Calculated properties

* Li3URh4 (space group P4/mmm): DFT-r2SCAN elongation of the equilibrium morphology 1, flatness of the equilibrium crystal shape 1.16, fractional area of the dominant set of symmetry-equivalent faces on the Wulff polyhedron 40 %, area-weighted mean surface energy from the Wulff construction 1.136 J m-2, 5 nm particle formation energy -0.290 eV atom⁻¹, equilibrium morphology sphericity 0.94
* Mg2ZrIr3(001) slab (space group Cmmm): DFT-PBEsol surface formation energy 2.17 J m-2